{"formula": "As1 Cs1 F4", "sg": "No. 5", "case": "(100) facet, 7.6 Å slab", "xc": "HSE", "electron affinity [eV]": 1.46}
{"formula": "Cd1 Pb2 Se3", "sg": "No. 164", "case": "(10-10) facet, 10.9 Å slab", "xc": "r²SCAN", "electron affinity [eV]": 4.01}
{"formula": "Se1 Te4 Zn5", "sg": "No. 119", "case": "(100) facet, 6.4 Å slab", "xc": "GGA-PBEsol", "electron affinity [eV]": 3.77}
{"formula": "Ge3 O4", "sg": "No. 55", "case": "(010) facet, 8.4 Å slab", "xc": "HSE", "electron affinity [eV]": 3.54}
{"formula": "Pb3 Se1 Sn3 Te5", "sg": "No. 10", "case": "(110) facet, 7.7 Å slab", "xc": "GGA-PBEsol", "electron affinity [eV]": 4.27}
{"formula": "Ca1 Mg1 P2 Sr1", "case": "(110) thin film, film thickness ~8 Å, plane indexed on the ordered lattice, Cd replacing the outermost Ca atoms", "xc": "HSE", "electron affinity [eV]": 2.62}
{"formula": "N2 O1 Zr2", "sg": "No. 12", "case": "(001) facet, 12.2 Å slab", "xc": "DFT-LDA", "electron affinity [eV]": 3.85}
{"formula": "antifluorite Mg2C", "case": "(111) facet, 12.5 Å slab", "xc": "BEEF-vdW", "electron affinity [eV]": 2.62}